## tetragonal AuGa (space group #129)
DFT-PBEsol results
ρ × λ parallel to the c axis: 11.91 10⁻¹⁶ Ω m²

## rock-salt CHf (space group #225), +1.5% uniaxial deformation along [001]
DFT-PBEsol results
ρ × λ parallel to the c axis: 25.96 10⁻¹⁶ Ω m²
strain energy per atom: 4.060 meV/atom
uniaxial stress σ (positive in tension): 6.949 GPa

## trigonal Ag$_{2}$H (space group #164)
DFT-PBEsol results
ρ × λ parallel to the c axis: 10.74 10⁻¹⁶ Ω m²

## silver subfluoride (Ag$_{2}$F)
DFT-PBEsol results
ρ × λ parallel to the c axis: 70.19 10⁻¹⁶ Ω m²

## LaCu2Si2 (space group I4/mmm)
DFT-r2SCAN results
ρ × λ parallel to the c axis: 13.86 10⁻¹⁶ Ω m²

## hcp Mg (space group #194)
PW91 results
ρ × λ parallel to the c axis: 8.830 10⁻¹⁶ Ω m²

## tetragonal CaSi$_{2}$
DFT-PBEsol results
ρ × λ parallel to the c axis: 30.45 10⁻¹⁶ Ω m²

## rhombohedral Ga$_{2}$Li$_{3}$ (space group #166)
RPBE results
ρ × λ parallel to the c axis: 18.06 10⁻¹⁶ Ω m²

## hexagonal close-packed Y
DFT-r2SCAN results
ρ × λ parallel to the c axis: 6.378 10⁻¹⁶ Ω m²

## TiAl3-type Ga$_{3}$Ta
DFT-r2SCAN results
ρ × λ parallel to the c axis: 35.56 10⁻¹⁶ Ω m²

## hexagonal PTa (space group #187)
DFT-r2SCAN results
ρ × λ parallel to the c axis: 37.35 10⁻¹⁶ Ω m²

## trigonal C$_{3}$Ti$_{2}$Zr (space group #164)
DFT-PBEsol results
ρ × λ parallel to the c axis: 22.66 10⁻¹⁶ Ω m²

## trigonal C$_{3}$Ta$_{2}$Zr (space group #164)
DFT-PBEsol results
ρ × λ parallel to the c axis: 9.777 10⁻¹⁶ Ω m²

## δ-CuTi
DFT-r2SCAN results
ρ × λ parallel to the c axis: 7.111 10⁻¹⁶ Ω m²

## tetragonal GaZr$_{2}$ (space group #140)
DFT-PBEsol results
ρ × λ parallel to the c axis: 8.912 10⁻¹⁶ Ω m²

## tetragonal AgPt (space group #123), fixed PtZn cell
DFT-PBEsol results
ρ × λ parallel to the c axis: 8.125 10⁻¹⁶ Ω m²

## RuWN (space group P4/nmm)
DFT-r2SCAN results
ρ × λ parallel to the c axis: 18.00 10⁻¹⁶ Ω m²

## rhombohedral C$_{2}$TaTiV (space group #160)
DFT-PBEsol results
ρ × λ parallel to the c axis: 20.59 10⁻¹⁶ Ω m²

## Hf2Si (space group I4/mcm)
DFT-r2SCAN results
ρ × λ parallel to the c axis: 12.35 10⁻¹⁶ Ω m²

## tetragonal Al$_{3}$W$_{2}$ (space group #139)
DFT-r2SCAN results
ρ × λ parallel to the c axis: 17.86 10⁻¹⁶ Ω m²

## AlB2-type TiB2 (space group P6/mmm)
DFT-PBE results
ρ × λ parallel to the c axis: 28.89 10⁻¹⁶ Ω m²

## β-AlLi, uniaxial ε_[111] = +3%, ε$_{⊥}$ = 0
DFT-PBEsol results
ρ × λ parallel to the c axis: 24.15 10⁻¹⁶ Ω m²
strain energy per atom: 4.683 meV/atom
uniaxial stress σ (positive in tension): 3.197 GPa

## α-Ti, biaxially strained by -3.6% in the (0001) plane, cell otherwise fixed
DFT-r2SCAN results
ρ × λ parallel to the c axis: 9.781 10⁻¹⁶ Ω m²
strain energy per atom: 41.35 meV/atom
average in-plane normal stress (+ tensile, − compressive): -11.43 GPa

## tetragonal Ge$_{4}$TaW (space group #123), fixed TaWSi$_{4}$ cell
DFT-r2SCAN results
ρ × λ parallel to the c axis: 49.66 10⁻¹⁶ Ω m²

## trigonal C$_{3}$Nb$_{2}$Ta (space group #164), fixed Hf$_{2}$TaC$_{3}$ cell
DFT-PBEsol results
ρ × λ parallel to the c axis: 8.453 10⁻¹⁶ Ω m²

## tetragonal ordered AgIn$_{0.5}$Ga$_{0.5}$ (space group #123)
DFT-r2SCAN results
ρ × λ parallel to the c axis: 9.126 10⁻¹⁶ Ω m²

## hcp Re
DFT-PBEsol results
ρ × λ parallel to the c axis: 4.463 10⁻¹⁶ Ω m²

## tetragonal LaNi$_{2}$P$_{2}$ (space group #139)
DFT-r2SCAN results
ρ × λ parallel to the c axis: 12.93 10⁻¹⁶ Ω m²

## δ-CW
DFT-PBE results
ρ × λ parallel to the c axis: 28.59 10⁻¹⁶ Ω m²

## hexagonal LiPt (space group #187)
DFT-PBE results
ρ × λ parallel to the c axis: 32.12 10⁻¹⁶ Ω m²

## hexagonal B$_{2}$Re, at a pressure of 8 GPa
DFT-PBEsol results
ρ × λ parallel to the c axis: 6.038 10⁻¹⁶ Ω m²

## tetragonal Ru$_{2}$Ti$_{3}$ (space group #139), fixed Ru$_{2}$Al$_{3}$ cell
DFT-PBEsol results
ρ × λ parallel to the c axis: 29.14 10⁻¹⁶ Ω m²